DFT results

BaHgSbH in P3m1, element: Ba by r2SCAN, harmonic => one-dimensional root-mean-square displacement of barium at 298 K from r2SCAN 0.120 angstrom
Ba2Pb in Pnma, element: Ba by r2SCAN, harmonic => one-dimensional root-mean-square displacement of barium at 298 K from r2SCAN 0.155 angstrom